According to ωB97M-V/C-PCM//B3LYP-D4, hydrolysis of the Si–N bond in the SiCN cluster model Si(OH)3-N(CH3)2 by H2O in aqueous solution (3 further explicit waters, in pure water, associative path) (remark: this method missed its lab check; the change with temperature is unreliable; ωB97M-V's Si-N barriers are far below those from measured etch rates) has a log10 of the per-bond transition state theory rate in s⁻¹ at 80 °C in pure H2O of 4.6 and a log10 of the per-bond transition state theory rate in s⁻¹ at 160 °C in pure H2O of 4.3. At the ωB97X-D3(BJ) level, gaseous SiFCl2Br⁻ (doublet, anion of: bromodichlorofluorosilane) shows a Hirshfeld spin density on F of 0.02, a lowest integrated spin density on a single Cl atom (Hirshfeld partitioning) of 0.06, a highest Hirshfeld atomic spin density on any Cl atom of 0.18 and a Hirshfeld spin density on Br of 0.24. According to r2SCAN+rVV10 with PBEsol's Born charges and ε∞, Ca/Ta co-substituted anatase TiO2 with 1 Ca and 2 Ta on the Ti sublattice per 16 f.u. (lowest arrangement found, stress-free, space group P1, the ideal anatase cell's axes a ≤ b, single domain at 0 K and fixed strain) (remark: this method missed its lab check; the cell is polar, so this may be a frozen ferroelectric's response) has a lowest principal static dielectric constant of 27.5, a second-largest principal static dielectric constant of 57.7 and a largest eigenvalue of the static dielectric tensor of 62.6. At the ωB97M-V without VV10//ωB97X-D3(BJ) level, gaseous Si(nBu)F2 (name: butyldifluorosilicon) shows a μ of 2.56 D. At the a collision-limit estimate on r2SCAN-D4//PBE0-D3(BJ) level, the gas-phase reaction Ti(NMe2) → Ti + NMe2 (remark: not checked against measurements; a ground state's spin is unsure) shows an upper limit of log10 k∞ (k∞ in s⁻¹) at 200 °C of -19.4, an upper limit of log10 k∞ (k∞ in s⁻¹) at 300 °C of -13.1 and an upper limit of log10 k∞ (k∞ in s⁻¹) at 400 °C of -8.7. At the r2SCAN+rVV10 level, the band of the bend of OH bonded to Al (mixed with the Al-O stretch of OH bonded to Al; 6 modes per cell) on OH/H-terminated AlN(10-10) (one OH on each surface Al, one H on each surface N) (0.9 nm² cell) shows a mean harmonic wavenumber weighted by IR intensity of 854 cm-1 and a ν̃_harm with H replaced by ²H of 625 cm-1. According to r2SCAN+rVV10, the band of the up-and-down vibration of H bonded to three W (mixed with the in-plane vibration of H bonded to three W; 2 modes per cell) at the reacting site after the step H2 → H* + H* (H2 dissociates at a bond to H) on pristine W(110) (1.1 nm² cell) (remark: not checked against measurements; the product may have lower forms) has an IR intensity per cell from the dynamic dipole normal to the surface of 0.0 km/mol. At the HSE06-D3(BJ)//r2SCAN+rVV10 level, the reaction O-[C3H9Si]* + Hf(NMe2)4 → O-Hf(NMe2)3* + [C3H9Si]NMe2 (Hf(NMe2)4 = tetrakis(dimethylamido)hafnium) at a full inhibitor layer of (diethylamino)trimethylsilane (bound by SiMe3(NEt2) + H* → SiC3H9* + C4H11N; 2.5 per nm²) on amorphous HfO2 with 6.7 OH/nm² (1.19 nm² cell) (remark: not checked against measurements; one patch of a glass that a learned potential made; other bonds change too) shows an adsorbed-product state energy with respect to the isolated reactants of -0.30 eV and a reaction energy between isolated reactants and isolated products of -0.20 eV. At the r2SCAN+rVV10 level, the ligand transfer F* + AlCl(CH3)2 → CH3* + AlFCl(CH3), which hands CH3 to a top Al atom (originally bonded to 2 O and 2 F) on amorphous Al2O3 with 7.2 F per nm² (1.11 nm² cell) (remark: one patch of a glass that a learned potential made; the surface is metastable, as it has a lower form) shows a product-state length of the new C-Al bond of 1.92 Å. According to rev-vdW-DF2//r2SCAN+rVV10, the reaction Hf(MeCp)2Me(OMe) → Hf(MeCp)2(OMe)* + Me* (Hf(MeCp)2Me(OMe) = methoxo(methyl)bis(methylcyclopentadienyl)hafnium) at a full inhibitor layer of butanethiol (bound by BuSH → C4H9S* + ½ H2; 5.7 per nm²) on pristine Ru(0001) (1.57 nm² cell) (remark: not checked against measurements; a surface atom is drawn up, over an unknown barrier; from a constrained structure, not a true saddle; the inhibitors move aside, over an unknown barrier) has an E_TS relative to the separated reactants of 6.29 eV, an E_a from the adsorbed state of 6.82 eV and a transition-state energy difference between the inhibited and uninhibited surfaces (inhibited − uninhibited, each at its best site) of 7.49 eV. At the a collision-limit estimate on CCSD(T)//PBE0-D3(BJ) level, the gas-phase reaction GeCl2(thf) → GeCl2 + THF (thf: tetrahydrofuran) (remark: not checked against measurements) shows an upper limit of log10 k∞ (k∞ in s⁻¹) at 200 °C of 10.0, an upper limit of log10 k∞ (k∞ in s⁻¹) at 300 °C of 11.4 and an upper limit of log10 k∞ (k∞ in s⁻¹) at 400 °C of 12.4. According to r2SCAN+rVV10//rev-vdW-DF2, the reaction CH2CHCH2O* + O* → CH2CHCHO* + OH* on Rh(111) (remark: not checked against measurements; the slab's lower magnetic state isn't used) has a surface reaction energy ΔE, each adsorbate in its own cell of -0.48 eV. At the transition-state theory on ωB97M-V//r2SCAN+rVV10 level, the reaction [C5H13O2Si]* + Ru(chd)(CO)3 → [C5H13O2Si]Ru(chd)(CO)2* + CO (Ru(chd)(CO)3 = tricarbonyl(1,3-cyclohexadiene)ruthenium) at a full inhibitor layer of trimethoxy(propyl)silane (bound by Si(nPr)(OMe)3 + H* → SiC5H13O2* + CH4O; 2.8 per nm²), less one molecule per cell, on amorphous SiO2 with 4.1 OH/nm² (1.45 nm² cell, gas at 10 Pa) (remark: not checked against measurements; an unconfirmed saddle; one patch of a glass that a learned potential made; the slab has a lower form; with estimated vibrations) shows a log10 of the rate constant from the adsorbed state in s⁻¹ at 250 °C of -3.7. At the RPBE//rev-vdW-DF2 level, Cp adsorbed on Al/Ni-terminated NiAl(110) precovered with 0.6 Ni(Cp) per nm² (1.64 nm² cell) (remark: the same calculation in rev-vdW-DF2 missed its lab check on clean surfaces; the clean surface's cell may differ in width) shows an adsorption energy penalty vs. the clean surface (positive = weaker binding) of 0.15 eV. At the DFT-r2SCAN level, an In atom (bonded to 5 O; to 6 O without the defect; 3.55 Å from the defect) at an O vacancy holding two H (charge 0; as two H on metals; the missing O was bonded to 2 Ga and 1 Zn; nearest metals Ga at 1.7 Å, Ga at 1.9 Å, Zn at 3.4 Å, In at 3.9 Å and Ga at 4.1 Å) in InGaZnO4 in a low-density amorphous state at 5.24 g/cm³ (remark: not checked against measurements; a learned potential made the glass; with the core hole its sign may differ) shows a ΔE_B(In 1s, initial state) with respect to the pristine-film In average of 0.45 eV and an initial-state ΔBE(In 1s) vs. the same atom without the defect of -0.06 eV. At the r2SCAN+rVV10 level, a loss peak (mostly the Si-H stretch of SiH bonded to three Si) in the infrared difference spectrum (after less before, reacting groups only, field normal to the surface, 20 cm-1 line width) of the step Si-H* + RuCp2 → Si-Ru(C5H5)* + CpH on (2×1)-reconstructed Si(100) surface with each dimer atom capped by a single H (1.2 nm² cell) (remark: not checked against measurements; this method's intensities are noisy on Si and Ge, and weak ones by twofold or more; the product may have lower forms) shows a lost infrared intensity, normalised to one cell and quoted for a single line of matching height of 71 km/mol.